GdEr4Al15 in R-3m / DFT-r2SCAN / principal EFG component Vzz at the Gd site 7.69 ×10²¹ V/m² / Gd-site field-gradient asymmetry parameter 0.01 / unsigned quadrupole coupling constant (QCC) of Gd 236 MHz / highest ν_NQR(Gd) 118 MHz
Cr5Rh6Sb in C2/m / DFT-r2SCAN / principal EFG component Vzz at the Sb site 1.34 ×10²¹ V/m² / Sb-site field-gradient asymmetry parameter 0.01 / unsigned quadrupole coupling constant (QCC) of Sb 17.6 MHz / highest ν_NQR(Sb) 5.28 MHz
Hf3Cu2Al7 in R-3m / DFT-r2SCAN / principal EFG component Vzz at the Cu site -0.08 ×10²¹ V/m² / Cu-site field-gradient asymmetry parameter 0.00 / unsigned quadrupole coupling constant (QCC) of Cu 0.432 MHz / highest ν_NQR(Cu) 0.216 MHz
Tl9ThTe6 in I4/m / r²SCAN+rVV10 / principal EFG component Vzz at the Th site -6.74 ×10²¹ V/m² / Th-site field-gradient asymmetry parameter 0.00 / unsigned quadrupole coupling constant (QCC) of Th 507 MHz / highest ν_NQR(Th) 152 MHz
SrCaCoN2 in C2/m / DFT-r2SCAN / principal EFG component Vzz at the Sr site -8.45 ×10²¹ V/m² / Sr-site field-gradient asymmetry parameter 0.58 / unsigned quadrupole coupling constant (QCC) of Sr 62.3 MHz / highest ν_NQR(Sr) 10.1 MHz / principal EFG component Vzz at the Ca site -4.01 ×10²¹ V/m² / Ca-site field-gradient asymmetry parameter 0.41
FeNi9In2 in P4/mmm / DFT-r2SCAN / principal EFG component Vzz at the Fe site 0.03 ×10²¹ V/m² / principal EFG component Vzz at the In site 0.39 ×10²¹ V/m² / In-site field-gradient asymmetry parameter 0.00 / unsigned quadrupole coupling constant (QCC) of In 7.25 MHz / highest ν_NQR(In) 1.21 MHz
Ba2InTiSe5 in Cmc21 / r²SCAN+rVV10 / principal EFG component Vzz at the In site 9.67 ×10²¹ V/m² / In-site field-gradient asymmetry parameter 0.79 / unsigned quadrupole coupling constant (QCC) of In 181 MHz / highest ν_NQR(In) 28.5 MHz / principal EFG component Vzz at the Ti site 6.30 ×10²¹ V/m² / Ti-site field-gradient asymmetry parameter 0.08
ScInS3 in P21/m / r²SCAN+rVV10 / principal EFG component Vzz at the Sc site 0.91 ×10²¹ V/m² / Sc-site field-gradient asymmetry parameter 0.71 / unsigned quadrupole coupling constant (QCC) of Sc 4.84 MHz / highest ν_NQR(Sc) 0.981 MHz / principal EFG component Vzz at the In site 15.3 ×10²¹ V/m² / In-site field-gradient asymmetry parameter 0.55